Simulation summary

Calculations on C15 Pt₂Ce with r²SCANh yield a site-resolved spin magnetic moment of Ce of 1.01 μB.